A free-standing 2D crystal of ordered Hf0.5Ti0.5SSe [Pm] (thickness 1 layer) was studied in rev-vdW-DF2 (remark: doubtful: it includes the strain energy of another functional's geometry), where its formation energy equals -1.34 eV/atom.